Computed values

compound; symmetry; case; theory; result
cubic Laves phase YIr2(100) surface; -; Y-terminated, with 2 Ir beneath; DFT-r2SCAN; work function 3.17 eV
LaCuMgSe3(001) surface; P21/m, no. 11; Se-terminated, with MgSe beneath, from the bulk band edges; DFT-HSE06; ionization potential (IP) 5.58 eV